When MnSO4 [Pnma] is calculated with r2SCAN+U, the average atomic basin volume of manganese from Bader analysis is 10.5 Å^3, the average atomic basin volume of sulfur from Bader analysis is 3.5 Å^3 and the average atomic basin volume of oxygen from Bader analysis is 15.0 Å^3. When Mg2Rh3Te [P-3m1] is calculated with r2SCAN, the average atomic basin volume of magnesium from Bader analysis is 5.2 Å^3, the average atomic basin volume of rhodium from Bader analysis is 21.2 Å^3 and the average atomic basin volume of tellurium from Bader analysis is 19.3 Å^3.